Calculated properties

Task: estimate the HSE06 on r2SCAN geometries result for a Zn atom (bonded to 4 O; 3.11 Å from the defect) at an O vacancy holding two H (charge +2; as one H on metal and a hydroxyl; the missing O was bonded to 2 In and 2 Zn; nearest metals Zn at 1.7 Å, Zn at 1.9 Å, In at 2.9 Å, In at 3.4 Å and Ga at 3.5 Å) in a-InGaZnO4 obtained at a quenching rate of 270 K ps⁻¹ (remark: such values missed their lab check; a learned potential made the glass; includes a lasting rearrangement of the glass).
Answer: electric quadrupole interaction constant C_Q(⁶⁷Zn) 32.7 MHz

Task: estimate the scalar-relativistic r2SCAN result for the arsenic–zirconium neutral-atom pair in isolation (interaction energy as a fraction of the bare internuclear repulsion, lowest state identified) (remark: not checked against measurements; r2SCAN's free Zr atom has a configuration that isn't the lowest in CCSD(T)).
Answer: screening function at an interatomic distance of 1.6 Å 0.000897, screening function at an interatomic distance of 1.8 Å 0.000193, screening function at an interatomic distance of 2 Å -0.000195 and screening function at an interatomic distance of 2.2 Å -0.000362

Q: What does optB88-vdW//rev-vdW-DF2 give for atomic N adlayer on Si-terminated Mo5Si3(110) (A = 1.01 nm²) (remark: not checked against measurements; the surface itself rearranges; lies above a mixture of thinner and denser layers in rev-vdW-DF2)?
A: The E_form per adsorbate (mean, 9.9 nm⁻², N2(g) reference) is -0.56 eV, the E_form per adsorbate (mean, 11.9 nm⁻², N2(g) reference) is -0.71 eV, the E_form per adsorbate (mean, 13.9 nm⁻², N2(g) reference) is -0.78 eV and the E_form per adsorbate (mean, 16.9 nm⁻², N2(g) reference) is -0.68 eV.

Q: What does r2SCAN+rVV10 give for Ga/Nb-codoped HfO2 in the antipolar Pbca phase, 12.5 cation% Ga and 12.5 cation% Nb (unstressed, disorder represented by a single Hf24Ga4Nb4O64 quasirandom cell)?
A: The V per cation is 32.02 Å³.

Q: What does ωB97M-V//ωB97X-D3(BJ) give for gaseous TiI3 (name: titanium triiodide)?
A: The Ti 3d contribution to the orbital occupied by the extra electron at the optimized anion geometry is 84 %, the I 5p contribution to the orbital occupied by the extra electron at the optimized anion geometry is 11 %, the proportion of the additional electron's orbital in the relaxed negative ion not described by the free atoms' occupied shells is 5 % and the √⟨r²⟩ of the excess-electron orbital at the anion's equilibrium structure is 1.3 Å.

Task: estimate the PBE0-D3(BJ)//ωB97X-D3(BJ) result for the gas-phase dissociative ionization e⁻ + Mo(iPr)Cl5 → Mo(iPr)Cl4 + Cl⁺ + 2 e⁻ (remark: not checked against measurements).
Answer: thermochemical threshold at 0 K 14.46 eV

Task: estimate the ωB97M-V//ωB97X-D3(BJ) result for the gas-phase dissociative ionization e⁻ + Te(NH2)(NEtMe) → Te(NH2)⁺ + NEtMe + 2 e⁻ (remark: not checked against measurements; a ground state's spin is unsure).
Answer: thermochemical threshold at 0 K 9.95 eV

Q: What does GGA-PBEsol give for TiO2 in the rutile structure with Al on 2 of the Ti sites and 1 O site left vacant in 16 formula units (most stable candidate in the search, +2% biaxially strained (100) layer with P1 symmetry) (remark: not checked against measurements; the rutile cell can't hold a distortion that may lower it)?
A: The lowest Γ-point optical phonon frequency (47-atom cell, no LO-TO splitting) is 80 1/cm and the frequency of the highest zone-center optical mode (47 atoms per cell, no LO/TO splitting) is 868 1/cm.

Task: estimate the HSE06-D3(BJ)//r2SCAN+rVV10 result for the etch step (*Si)2(*SiF)SiF + ClF(g) → (*Si)(*SiF)SiF2 + *SiCl (ClF breaking the Si-Si back bond) on Si(100)-(2×1):F with one F per dimer atom (in-plane cell area of 1.18 nm²) (remark: not checked against measurements).
Answer: adsorption energy of the pre-reaction complex (negative if exothermic) -0.23 eV and energy of reaction (infinitely separated reactants to product) -3.78 eV

Task: estimate the optB88-vdW on rev-vdW-DF2 geometries result for an ordered monolayer of the amine C6H7N (R-NH2 → RNH2*, R = phenyl) on bare α-Al2O3(0001) (2.56 molecules per nm², 1 per cell) (remark: not checked against measurements).
Answer: reaction energy per molecule relative to the uncoated surface and gas-phase molecules (negative = favorable) -2.02 eV

Task: estimate the r2SCAN molecular dynamics result for the recoil ejection of CuCl from the surface of surface obtained by adding 4.6 Cl atoms per nm² to bare Cu(111) (kick along the outward normal to the group CuCl as a whole with ligands that it shared with its neighbours, which has 9 Cu-Cu and 2 Cl-Cu bonds to the surface and whose Cu lies 1.82 Å below the highest atom, 0.66 nm² cell at 0 K, one trajectory after a recoil of 5.135 eV).
Answer: magnetisation integrated within the CuCl group's atomic spheres at t = 182.85 fs 0.00 μ_B

Task: estimate the r²SCAN result for nitrogen substituting for oxygen (NO) in rutile SnO2.
Answer: Bader charge on N for defect charge state q = 0 -1.14 e and Bader charge on N for defect charge state q = -1 -1.62 e